Relaxed structures from a DFT study of an O vacancy near the interface of SiO2 on relaxed Si0.25Ge0.75(001)

They can include metastable forms and reference structures, such as a clean host or a free molecule. Learned potentials proposed many of the starting structures, and made any amorphous part.

A periodic cell (Ge70H4O71Si66, charge +1, net moment 1 μB), relaxed in r2SCAN:
211
Lattice="11.2212 0 0 0 11.2212 0 0.0683 0.5976 30.4881" pbc="T T T"
O 10.553 5.588 0.058
O 11.138 0.328 0.36
Ge 1.652 7.418 0.431
O 3.581 11.123 0.446
Ge 6.674 1.173 0.498
O 5.377 9.298 0.475
Si 4.792 4.818 0.699
Si 6.692 6.373 0.705
Si 0.979 1.495 0.8
Si 10.081 10.378 0.802
Si 9.645 4.504 0.858
Si 5.894 8.366 1.72
Si 2.768 0.378 1.818
Ge 5.67 2.939 1.927
Ge 2.898 5.826 1.85
Ge 0.1 8.642 1.938
Ge 8.346 0.193 2.029
Ge 11.06 3.055 2.098
Ge 8.322 5.75 2.311
Ge 4.175 1.613 3.329
Ge 1.461 4.422 3.326
Ge 4.291 7.268 3.274
Ge 7.057 9.826 3.325
Ge 1.575 10.025 3.301
Ge 9.862 7.28 3.41
Ge 9.713 1.611 3.503
Ge 7.016 4.201 3.578
Ge 5.593 0.097 4.701
Ge 0.041 0.147 4.75
Si 2.833 3.02 4.766
Ge 0.033 5.798 4.787
Ge 5.568 5.761 4.794
Si 2.916 8.631 4.752
Si 8.482 8.621 4.838
Si 8.438 2.951 4.995
Ge 1.44 1.607 6.139
Ge 1.477 7.236 6.133
Ge 7.001 1.501 6.2
Si 4.183 4.376 6.181
Si 9.861 4.392 6.208
Ge 7.063 7.178 6.151
Si 4.231 9.985 6.161
Si 9.862 9.993 6.181
Ge 2.851 0.172 7.568
Ge 0.032 2.995 7.592
Ge 5.593 2.976 7.584
Ge 2.826 5.785 7.591
Ge 8.459 5.777 7.602
Ge 0.037 8.611 7.592
Ge 5.635 8.607 7.562
Ge 8.467 11.36 7.61
Ge 4.207 1.592 9.037
Ge 9.843 1.597 9.022
Ge 1.441 4.37 9.027
Ge 7.052 4.351 9.013
Ge 4.221 7.219 8.998
Ge 9.838 7.205 9.026
Ge 1.46 9.998 9.03
Ge 7.054 9.965 9.02
Si 2.843 3.009 10.442
Si 8.475 2.993 10.433
Ge 11.22 5.75 10.448
Ge 5.609 5.781 10.414
Si 2.857 8.606 10.438
Si 8.446 8.604 10.425
Ge 5.639 11.388 10.443
Ge 0.029 11.402 10.464
Ge 7.09 1.606 11.821
Si 4.203 4.398 11.798
Si 9.825 4.351 11.842
Ge 1.447 7.175 11.797
Ge 7.04 7.205 11.795
Si 4.239 9.982 11.805
Si 9.819 9.972 11.777
Ge 1.462 1.64 11.86
Ge 5.657 3.077 13.172
Ge 8.427 5.768 13.204
Ge 11.175 8.548 13.154
Ge 5.616 8.599 13.232
Ge 2.889 11.391 13.22
Ge 8.503 11.376 13.228
Ge 11.245 3.04 13.316
Ge 2.819 5.749 13.262
Ge 1.386 9.935 14.501
Ge 4.323 1.662 14.592
Ge 9.799 7.149 14.646
Ge 7.107 9.946 14.636
Ge 9.863 1.575 14.712
Ge 7.009 4.455 14.697
Ge 4.172 7.21 14.661
Ge 1.426 4.43 14.833
Si 8.438 3.029 16.014
Si 2.837 8.726 15.96
Ge 5.806 11.475 15.979
Si 2.869 2.907 16.089
Ge 5.567 5.89 16.142
Si 8.503 8.586 16.067
Ge 0.087 11.289 16.067
Ge 11.139 5.885 16.264
Ge 3.894 10.504 17.043
Si 2.06 0.883 17.168
O 2.049 8.123 17.292
Si 7.228 1.593 17.363
Si 4.274 4.309 17.418
Si 7.035 7.319 17.447
Si 10.175 9.63 17.432
Ge 9.899 4.172 17.529
Si 0.519 7.773 17.778
H 10.959 3.146 17.951
O 8.415 0.92 18.303
O 7.731 6.187 18.379
O 3.328 5.117 18.528
O 6.39 8.407 18.498
H 4.071 10.052 18.488
Si 5.538 2.662 18.57
O 1.858 0.816 18.823
O 4.343 1.607 18.974
Si 9.132 10.946 19.15
Si 8.848 5.428 19.266
O 0.906 5.273 19.619
Si 2.922 1.618 19.75
Si 2.388 4.668 19.773
O 2.283 3.083 19.853
O 9.865 6.541 19.874
Si 0.256 6.743 19.903
Si 6.714 9.065 19.946
O 7.897 10.154 19.858
O 6.179 3.108 19.983
O 10.137 11.611 20.276
O 8.126 4.741 20.541
O 5.34 9.719 20.535
Si 6.673 4.222 21.021
O 5.572 5.404 21.015
O 7.185 7.938 21.027
O 3.178 1.046 21.221
O 2.963 5.177 21.181
O 4.035 7.534 21.252
O 0.676 7.218 21.404
Si 4.241 5.993 21.7
Si 4.503 9.003 21.743
Si 10.588 11.369 21.832
O 10.023 9.888 22.118
O 3.207 9.845 22.18
O 0.965 11.352 22.166
O 6.806 3.491 22.431
Si 2.576 11.33 22.382
Si 6.972 7.932 22.637
O 9.889 1.212 22.835
O 5.59 8.754 22.946
Si 0.556 6.928 23
O 6.901 6.413 23.171
O 11.076 5.509 23.331
O 4.267 5.822 23.308
O 8.19 8.593 23.42
Si 9.695 9.114 23.485
O 1.993 7.009 23.722
O 10.827 8.011 23.708
O 3.087 0.629 23.827
Si 6.592 3.012 23.947
O 5.21 2.204 24.11
O 9.861 3.458 24.149
Si 9.375 1.938 24.193
O 7.762 1.955 24.301
Si 3.237 6.304 24.462
Si 10.168 4.969 24.558
Si 7.21 5.881 24.676
O 9.718 10.08 24.743
O 8.818 5.828 24.805
Si 4.072 1.367 24.887
O 6.631 4.37 24.855
O 2.792 5.016 25.32
O 3.957 7.377 25.43
O 9.943 1.254 25.553
O 3.168 2.433 25.69
O 6.555 6.952 25.721
Si 10.29 10.946 25.938
O 10.972 5.026 25.959
O 4.746 11.568 25.965
O 0.675 10.774 26.102
Si 3.204 3.881 26.383
Si 5.214 7.575 26.431
O 5.249 9.142 26.867
O 4.644 4.187 27.05
Si 4.526 10.559 27.223
O 9.615 10.394 27.312
O 2.925 10.399 27.416
Si 10.718 5.043 27.545
Si 1.453 11.023 27.506
O 2.175 3.865 27.607
O 1.36 1.378 27.818
O 5.011 6.704 27.786
O 9.213 5.554 27.902
O 10.942 3.547 28.169
Si 5.227 5.151 28.199
O 0.543 6.106 28.206
O 6.786 4.735 28.337
Si 1.189 2.87 28.383
Si 10.295 9.792 28.651
O 0.641 10.24 28.673
O 5.065 11.151 28.658
O 10.318 8.186 28.809
Si 8.067 5.417 29.032
Si 0.147 7.096 29.429
O 4.506 4.957 29.64
H 7.433 2.327 29.749
O 7.54 6.822 29.712
O 1.581 2.849 29.949
O 9.489 10.41 29.908
O 8.672 4.475 30.23
Si 5.105 11.334 30.286
H 2.738 9.041 30.421

A periodic cell (Ge70H4O71Si66), relaxed in r2SCAN:
211
Lattice="11.2212 0 0 0 11.2212 0 0.0683 0.5976 30.4881" pbc="T T T"
O 10.536 5.583 0.048
O 11.133 0.325 0.342
Ge 1.646 7.414 0.443
O 3.573 11.121 0.438
Ge 6.668 1.175 0.501
O 5.37 9.296 0.469
Si 4.786 4.818 0.703
Si 6.68 6.374 0.707
Si 0.974 1.489 0.798
Si 10.076 10.377 0.802
Si 9.635 4.502 0.864
Si 5.886 8.364 1.718
Si 2.759 0.377 1.815
Ge 5.663 2.939 1.926
Ge 2.896 5.823 1.853
Ge 0.091 8.645 1.938
Ge 8.343 0.189 2.024
Ge 11.057 3.05 2.089
Ge 8.312 5.749 2.31
Ge 4.168 1.608 3.329
Ge 1.455 4.417 3.33
Ge 4.292 7.266 3.279
Ge 7.048 9.824 3.324
Ge 1.573 10.024 3.305
Ge 9.857 7.278 3.413
Ge 9.712 1.607 3.505
Ge 7.01 4.198 3.584
Ge 0.034 0.143 4.744
Ge 5.586 0.093 4.693
Si 2.911 8.63 4.744
Si 2.827 3.015 4.759
Ge 0.026 5.795 4.779
Ge 5.565 5.751 4.79
Si 8.479 8.62 4.829
Si 8.437 2.947 4.985
Ge 1.433 1.604 6.138
Ge 1.471 7.233 6.132
Ge 7.058 7.177 6.148
Ge 6.996 1.499 6.197
Si 4.174 4.372 6.183
Si 9.856 4.389 6.208
Si 4.226 9.983 6.161
Si 9.855 9.992 6.182
Ge 5.63 8.605 7.548
Ge 2.845 0.17 7.556
Ge 0.026 2.993 7.58
Ge 5.589 2.972 7.569
Ge 2.818 5.782 7.577
Ge 8.456 5.775 7.589
Ge 0.031 8.609 7.577
Ge 8.46 11.36 7.597
Ge 4.202 1.59 9.03
Ge 9.838 1.594 9.017
Ge 7.047 4.349 9.007
Ge 1.434 4.368 9.022
Ge 4.216 7.216 8.99
Ge 9.833 7.203 9.02
Ge 1.453 9.996 9.024
Ge 7.049 9.962 9.014
Si 2.84 3.007 10.424
Si 8.47 2.992 10.415
Ge 11.213 5.746 10.43
Ge 5.603 5.778 10.393
Si 2.853 8.603 10.419
Si 8.442 8.603 10.407
Ge 0.023 11.399 10.447
Ge 5.633 11.384 10.425
Ge 1.458 1.638 11.847
Ge 7.085 1.604 11.808
Si 9.819 4.348 11.83
Si 4.199 4.396 11.785
Ge 1.441 7.174 11.784
Ge 7.034 7.202 11.781
Si 4.232 9.98 11.794
Si 9.813 9.969 11.768
Ge 11.17 8.546 13.134
Ge 5.652 3.075 13.151
Ge 2.815 5.747 13.24
Ge 8.421 5.766 13.184
Ge 5.61 8.596 13.211
Ge 2.883 11.389 13.201
Ge 8.497 11.374 13.209
Ge 11.24 3.037 13.295
Ge 1.379 9.933 14.488
Ge 4.318 1.663 14.574
Ge 9.793 7.147 14.629
Ge 4.166 7.209 14.647
Ge 7.099 9.945 14.62
Ge 9.857 1.574 14.695
Ge 7.004 4.452 14.679
Ge 1.423 4.427 14.812
Si 2.83 8.722 15.942
Si 8.431 3.024 15.996
Si 8.496 8.584 16.048
Ge 5.8 11.474 15.961
Si 2.862 2.906 16.072
Ge 5.564 5.887 16.124
Ge 0.082 11.292 16.05
Ge 11.137 5.883 16.242
Ge 3.887 10.502 17.022
Si 2.054 0.882 17.152
Si 7.222 1.588 17.346
O 2.046 8.122 17.283
Si 4.271 4.305 17.399
Si 7.03 7.316 17.429
Si 10.172 9.627 17.413
Ge 9.892 4.173 17.506
Si 0.514 7.769 17.758
H 10.95 3.148 17.943
O 8.404 0.916 18.299
O 7.725 6.192 18.375
O 3.331 5.111 18.521
O 6.386 8.404 18.487
H 4.061 10.053 18.47
Si 5.536 2.66 18.55
O 1.856 0.814 18.812
O 4.344 1.606 18.969
Si 9.13 10.94 19.133
Si 8.846 5.424 19.248
O 0.906 5.27 19.614
Si 2.921 1.615 19.736
Si 2.388 4.664 19.762
O 2.282 3.079 19.851
O 9.863 6.534 19.867
Si 0.254 6.741 19.886
Si 6.714 9.06 19.932
O 7.901 10.145 19.854
O 6.176 3.109 19.966
O 10.133 11.607 20.266
O 8.125 4.74 20.529
O 5.341 9.717 20.527
Si 6.672 4.22 21.003
O 5.571 5.403 21.007
O 7.18 7.932 21.016
O 3.175 1.043 21.21
O 2.961 5.175 21.172
O 4.034 7.532 21.248
O 0.67 7.214 21.394
Si 4.239 5.99 21.691
Si 4.505 9.002 21.734
Si 10.586 11.368 21.819
O 10.021 9.889 22.112
O 3.209 9.844 22.174
O 0.963 11.349 22.158
O 6.801 3.488 22.416
Si 2.575 11.329 22.371
Si 6.971 7.927 22.625
O 9.89 1.212 22.825
O 5.591 8.753 22.938
Si 0.552 6.925 22.989
O 6.897 6.41 23.163
O 11.07 5.51 23.329
O 4.264 5.817 23.299
O 8.192 8.583 23.407
Si 9.694 9.112 23.477
O 1.991 7.003 23.711
O 10.831 8.014 23.701
O 3.086 0.628 23.818
Si 6.59 3.009 23.932
O 5.211 2.196 24.097
O 9.863 3.456 24.146
Si 9.375 1.936 24.185
O 7.762 1.954 24.285
Si 3.234 6.3 24.454
Si 10.165 4.969 24.558
Si 7.203 5.878 24.668
O 9.706 10.076 24.737
O 6.626 4.366 24.842
O 8.812 5.824 24.798
Si 4.072 1.364 24.88
O 2.789 5.013 25.311
O 3.953 7.375 25.42
O 9.938 1.247 25.544
O 3.172 2.434 25.68
O 6.547 6.95 25.711
Si 10.284 10.939 25.933
O 10.965 5.029 25.959
O 4.747 11.566 25.958
O 0.67 10.767 26.088
Si 3.202 3.879 26.38
Si 5.207 7.573 26.426
O 5.242 9.141 26.857
O 4.64 4.189 27.046
Si 4.523 10.56 27.222
O 9.611 10.389 27.307
O 2.919 10.402 27.398
Si 10.711 5.045 27.549
Si 1.446 11.022 27.494
O 2.168 3.86 27.597
O 1.35 1.379 27.793
O 5.003 6.702 27.777
O 9.205 5.551 27.899
O 10.937 3.545 28.162
Si 5.223 5.149 28.201
O 0.539 6.105 28.205
O 6.783 4.737 28.328
Si 1.182 2.866 28.378
Si 10.293 9.79 28.651
O 0.638 10.241 28.661
O 5.058 11.149 28.654
O 10.32 8.184 28.799
Si 8.061 5.416 29.037
Si 0.145 7.095 29.436
O 4.501 4.956 29.637
H 7.421 2.32 29.744
O 7.53 6.82 29.708
O 1.581 2.836 29.937
O 9.485 10.409 29.902
O 8.665 4.47 30.228
Si 5.101 11.336 30.29
H 2.725 9.034 30.412

A periodic cell (Ge70H4O71Si66), relaxed in r2SCAN:
211
Lattice="11.2212 0 0 0 11.2212 0 0.0683 0.5976 30.4881" pbc="T T T"
O 10.519 5.592 0.054
O 11.143 0.328 0.345
Ge 1.641 7.413 0.445
Ge 6.665 1.179 0.502
O 5.384 9.293 0.457
O 3.577 11.108 0.457
Si 4.781 4.822 0.718
Si 6.679 6.373 0.72
Si 0.989 1.484 0.81
Si 10.083 10.382 0.804
Si 9.636 4.506 0.885
Si 5.886 8.369 1.719
Si 2.764 0.369 1.832
Ge 5.66 2.941 1.933
Ge 2.891 5.829 1.862
Ge 0.091 8.648 1.942
Ge 8.344 0.194 2.02
Ge 11.066 3.053 2.091
Ge 8.309 5.754 2.324
Ge 4.166 1.612 3.338
Ge 1.452 4.423 3.336
Ge 4.285 7.278 3.281
Ge 7.044 9.833 3.322
Ge 1.568 10.026 3.315
Ge 9.853 7.287 3.42
Ge 9.709 1.615 3.502
Ge 7.002 4.203 3.591
Ge 5.583 0.098 4.697
Ge 0.027 0.152 4.744
Si 2.821 3.022 4.763
Ge 0.021 5.802 4.781
Ge 5.556 5.76 4.791
Si 2.905 8.635 4.752
Si 8.47 8.63 4.83
Si 8.433 2.953 4.987
Ge 1.423 1.614 6.139
Ge 1.46 7.242 6.135
Ge 7.048 7.187 6.147
Ge 6.99 1.506 6.197
Si 4.165 4.382 6.183
Si 9.847 4.4 6.208
Si 4.218 9.991 6.164
Si 9.844 10.003 6.18
Ge 2.833 0.179 7.555
Ge 5.58 2.981 7.564
Ge 11.237 3.006 7.58
Ge 2.808 5.793 7.576
Ge 8.444 5.786 7.587
Ge 5.619 8.613 7.55
Ge 11.237 8.619 7.574
Ge 8.451 11.368 7.597
Ge 4.188 1.604 9.025
Ge 9.824 1.607 9.011
Ge 1.421 4.387 9.02
Ge 7.034 4.36 9.001
Ge 4.205 7.222 8.993
Ge 9.81 7.223 9.02
Ge 1.437 10.004 9.018
Ge 7.034 9.974 9.013
Si 2.827 3.025 10.417
Si 8.453 3.003 10.407
Ge 5.593 5.781 10.395
Ge 11.196 5.769 10.42
Si 2.838 8.615 10.411
Si 8.412 8.615 10.416
Ge 5.618 11.399 10.42
Ge 11.226 11.409 10.436
Ge 7.064 1.621 11.803
Ge 1.442 1.651 11.823
Si 4.193 4.399 11.789
Si 9.8 4.371 11.809
Ge 1.424 7.192 11.779
Ge 7.003 7.211 11.799
Si 4.215 9.992 11.784
Si 9.786 9.993 11.762
Ge 11.156 8.581 13.118
Ge 5.636 3.075 13.171
Ge 2.802 5.755 13.224
Ge 8.409 5.775 13.184
Ge 5.558 8.602 13.226
Ge 2.876 11.418 13.177
Ge 8.463 11.394 13.21
Ge 11.223 3.054 13.252
Ge 1.355 10.001 14.454
Ge 4.309 1.644 14.595
Ge 9.801 7.161 14.608
Ge 7.062 9.95 14.613
Ge 9.822 1.635 14.658
Ge 6.982 4.475 14.687
Ge 4.089 7.226 14.679
Ge 1.421 4.41 14.767
Si 8.414 3.05 16.009
Si 2.604 8.649 15.977
Si 8.488 8.6 16.014
Ge 0.05 11.382 15.994
Ge 5.726 11.403 16.009
Si 2.857 2.913 16.066
Ge 5.541 5.919 16.131
Ge 11.21 5.905 16.191
Ge 3.747 10.414 17.069
Si 2.015 0.908 17.157
Si 7.212 1.557 17.345
Si 10.196 9.672 17.297
Si 4.26 4.316 17.398
Si 7.033 7.346 17.422
Si 0.751 7.957 17.359
Ge 9.914 4.226 17.503
H 10.955 3.184 17.943
O 8.4 0.884 18.295
O 7.764 6.247 18.37
Si 5.554 2.682 18.546
O 3.298 5.119 18.509
O 6.371 8.414 18.489
H 3.962 10.065 18.541
O 1.848 0.861 18.82
O 4.365 1.637 18.997
O 1.021 7.768 18.988
Si 9.168 10.912 19.104
Si 8.9 5.508 19.247
Si 2.932 1.632 19.747
O 0.89 5.257 19.671
Si 2.388 4.676 19.776
O 9.941 6.642 19.796
O 7.96 10.091 19.831
O 2.299 3.095 19.89
O 6.266 3.178 19.914
Si 6.737 9.052 19.933
Si 0.321 6.733 20.02
O 10.159 11.564 20.258
O 8.176 4.844 20.546
O 5.384 9.737 20.544
Si 6.727 4.269 20.991
O 5.592 5.419 21.02
O 7.189 7.92 21.022
O 3.191 1.04 21.211
O 2.981 5.207 21.169
O 4.062 7.551 21.243
O 0.662 7.181 21.526
Si 4.259 6.012 21.695
Si 4.534 9.017 21.739
Si 10.608 11.338 21.814
O 10.076 9.85 22.131
O 3.237 9.851 22.185
O 0.983 11.347 22.158
O 6.84 3.498 22.391
Si 2.592 11.331 22.375
Si 6.985 7.923 22.633
O 9.896 1.181 22.815
O 5.61 8.752 22.949
Si 0.558 6.92 23.113
O 6.92 6.409 23.181
O 4.269 5.846 23.305
O 11.11 5.489 23.424
O 8.205 8.587 23.409
Si 9.706 9.109 23.506
O 3.094 0.635 23.823
O 2.002 7.036 23.804
O 10.817 8.001 23.806
Si 6.603 3.006 23.902
O 5.218 2.2 24.066
O 9.843 3.44 24.116
Si 9.373 1.915 24.166
O 7.759 1.931 24.256
Si 3.261 6.308 24.487
Si 10.164 4.925 24.604
Si 7.219 5.866 24.684
O 9.688 10.103 24.742
O 6.635 4.353 24.829
O 8.824 5.802 24.836
Si 4.094 1.367 24.874
O 2.812 5.008 25.322
O 9.938 1.261 25.543
O 3.988 7.369 25.457
O 3.205 2.433 25.691
O 6.573 6.935 25.735
Si 10.286 10.954 25.937
O 4.774 11.566 25.948
O 10.951 4.932 26.008
O 0.672 10.777 26.082
Si 3.216 3.876 26.393
Si 5.244 7.574 26.456
O 5.277 9.147 26.871
O 4.647 4.201 27.065
Si 4.54 10.564 27.215
O 9.621 10.401 27.312
O 2.934 10.393 27.369
Si 1.462 11.015 27.484
O 2.17 3.85 27.601
Si 10.711 5.003 27.596
O 1.375 1.368 27.802
O 5.039 6.711 27.811
O 9.205 5.518 27.932
O 10.952 3.517 28.235
Si 5.229 5.152 28.227
O 0.534 6.085 28.221
Si 1.208 2.848 28.403
O 6.781 4.718 28.364
Si 10.307 9.788 28.648
O 0.656 10.228 28.65
O 5.049 11.161 28.654
O 10.325 8.181 28.787
Si 8.06 5.4 29.067
Si 0.14 7.091 29.439
H 7.412 2.323 29.742
O 4.489 4.962 29.653
O 7.534 6.812 29.724
O 9.504 10.406 29.902
O 1.633 2.814 29.955
O 8.659 4.46 30.264
Si 5.101 11.336 30.292
H 2.722 9.03 30.412

A periodic cell (Ge70H4O71Si66), relaxed in HSE06:
211
Lattice="11.2212 0 0 0 11.2212 0 0.0683 0.5976 30.4881" pbc="T T T"
O 10.51 5.6 0.067
O 11.141 0.318 0.36
Ge 6.667 1.172 0.499
Ge 1.639 7.406 0.455
O 5.387 9.286 0.459
O 3.586 11.099 0.466
Si 4.785 4.827 0.734
Si 6.681 6.369 0.739
Si 0.988 1.477 0.801
Si 10.085 10.371 0.81
Si 9.634 4.508 0.893
Si 5.884 8.366 1.723
Si 2.764 0.369 1.828
Ge 5.663 2.934 1.932
Ge 2.89 5.827 1.872
Ge 8.342 0.189 2.02
Ge 0.093 8.642 1.951
Ge 11.072 3.05 2.089
Ge 8.312 5.752 2.34
Ge 4.164 1.612 3.338
Ge 1.455 4.419 3.341
Ge 4.284 7.279 3.284
Ge 7.046 9.828 3.325
Ge 1.57 10.027 3.316
Ge 9.855 7.288 3.429
Ge 9.709 1.613 3.499
Ge 7.001 4.194 3.594
Ge 5.582 0.095 4.692
Ge 0.027 0.151 4.741
Si 2.823 3.02 4.766
Ge 0.022 5.798 4.784
Ge 5.557 5.758 4.788
Si 2.907 8.637 4.753
Si 8.471 8.628 4.835
Si 8.436 2.948 4.988
Ge 1.423 1.611 6.137
Ge 1.462 7.241 6.134
Ge 7.048 7.183 6.146
Ge 6.989 1.501 6.194
Si 4.166 4.381 6.181
Si 9.848 4.397 6.207
Si 4.219 9.991 6.163
Si 9.846 10.003 6.179
Ge 5.62 8.611 7.546
Ge 2.834 0.178 7.553
Ge 0.017 3.003 7.576
Ge 5.582 2.979 7.56
Ge 2.811 5.792 7.574
Ge 8.446 5.783 7.584
Ge 0.016 8.618 7.571
Ge 8.452 11.365 7.595
Ge 4.189 1.604 9.023
Ge 9.825 1.606 9.008
Ge 1.422 4.385 9.016
Ge 7.036 4.357 8.997
Ge 4.206 7.222 8.99
Ge 9.811 7.222 9.017
Ge 1.439 10.002 9.015
Ge 7.035 9.971 9.01
Si 2.828 3.024 10.414
Si 8.455 3.002 10.403
Ge 5.595 5.78 10.39
Ge 11.198 5.768 10.415
Si 2.84 8.614 10.408
Si 8.413 8.612 10.413
Ge 5.619 11.397 10.415
Ge 11.228 11.408 10.431
Ge 1.443 1.65 11.82
Ge 7.066 1.619 11.796
Si 4.194 4.4 11.781
Si 9.801 4.37 11.802
Ge 1.427 7.191 11.774
Ge 7.002 7.209 11.796
Si 4.216 9.99 11.778
Si 9.787 9.992 11.752
Ge 11.157 8.582 13.109
Ge 5.637 3.075 13.16
Ge 11.223 3.056 13.245
Ge 2.805 5.755 13.218
Ge 8.411 5.772 13.177
Ge 5.556 8.601 13.223
Ge 2.879 11.415 13.172
Ge 8.465 11.392 13.199
Ge 1.356 10 14.449
Ge 4.31 1.644 14.585
Ge 9.822 1.633 14.648
Ge 9.801 7.165 14.598
Ge 7.064 9.951 14.604
Ge 6.984 4.471 14.678
Ge 4.087 7.228 14.678
Ge 1.421 4.414 14.759
Si 2.858 2.914 16.048
Si 8.415 3.045 16
Si 2.597 8.65 15.975
Si 8.49 8.604 16.005
Ge 0.051 11.384 15.982
Ge 5.726 11.406 15.997
Ge 5.548 5.916 16.121
Ge 11.207 5.908 16.177
Si 2.018 0.916 17.139
Ge 3.745 10.42 17.055
Si 7.213 1.555 17.339
Si 10.197 9.677 17.286
Si 4.265 4.307 17.378
Si 7.045 7.342 17.411
Si 0.739 7.959 17.352
Ge 9.923 4.219 17.485
H 10.965 3.176 17.92
O 8.394 0.874 18.288
O 7.791 6.245 18.344
Si 5.548 2.674 18.531
O 3.312 5.108 18.491
O 6.383 8.402 18.482
H 3.962 10.069 18.528
O 1.843 0.88 18.799
O 4.356 1.629 18.965
O 0.996 7.767 18.981
Si 9.168 10.91 19.099
Si 8.904 5.49 19.232
O 0.907 5.256 19.647
Si 2.933 1.635 19.728
Si 2.403 4.679 19.759
O 9.944 6.608 19.805
O 7.968 10.078 19.817
O 2.317 3.101 19.887
O 6.227 3.175 19.909
Si 6.741 9.047 19.922
Si 0.321 6.719 20.013
O 10.155 11.557 20.257
O 8.163 4.815 20.511
O 5.388 9.736 20.521
Si 6.717 4.256 20.979
O 5.598 5.416 21.031
O 7.185 7.924 21.017
O 2.992 5.222 21.145
O 3.195 1.042 21.189
O 4.079 7.558 21.245
O 0.664 7.157 21.52
Si 4.264 6.018 21.691
Si 4.544 9.028 21.725
Si 10.617 11.346 21.811
O 10.097 9.861 22.144
O 0.993 11.361 22.142
O 3.248 9.863 22.166
O 6.845 3.484 22.374
Si 2.601 11.339 22.358
Si 6.985 7.939 22.625
O 9.91 1.187 22.814
O 5.62 8.781 22.935
Si 0.551 6.907 23.107
O 6.909 6.431 23.181
O 4.252 5.849 23.297
O 11.097 5.483 23.42
O 8.21 8.598 23.387
Si 9.711 9.107 23.503
O 3.103 0.641 23.806
O 1.986 7.021 23.814
O 10.811 7.99 23.79
Si 6.609 3 23.886
O 5.24 2.172 24.055
O 9.885 3.424 24.146
O 7.777 1.947 24.249
Si 9.388 1.91 24.169
Si 3.255 6.304 24.487
Si 10.161 4.923 24.608
Si 7.205 5.864 24.672
O 6.613 4.353 24.801
O 8.806 5.776 24.821
O 9.683 10.073 24.757
Si 4.106 1.358 24.863
O 2.831 5.004 25.328
O 3.986 7.367 25.45
O 9.931 1.235 25.541
O 3.233 2.435 25.677
O 6.565 6.927 25.731
Si 10.279 10.933 25.942
O 4.768 11.554 25.944
O 10.94 4.972 26.013
O 0.663 10.756 26.083
Si 3.227 3.868 26.394
Si 5.239 7.569 26.45
O 5.269 9.14 26.867
O 4.643 4.192 27.092
Si 4.535 10.556 27.213
O 9.618 10.392 27.321
O 2.93 10.392 27.368
Si 1.456 11.004 27.479
O 2.164 3.831 27.584
Si 10.703 5.005 27.6
O 1.363 1.357 27.783
O 5.036 6.706 27.802
O 9.201 5.516 27.949
O 10.946 3.509 28.207
Si 5.228 5.156 28.239
O 0.53 6.071 28.241
Si 1.197 2.836 28.383
O 6.778 4.721 28.381
O 0.656 10.223 28.649
Si 10.31 9.781 28.652
O 5.045 11.147 28.654
O 10.333 8.177 28.787
Si 8.056 5.4 29.083
Si 0.136 7.085 29.448
H 7.415 2.318 29.737
O 4.492 4.985 29.667
O 7.528 6.806 29.743
O 1.612 2.797 29.935
O 9.512 10.394 29.908
O 8.658 4.46 30.276
Si 5.101 11.325 30.291
H 2.72 9.021 30.417
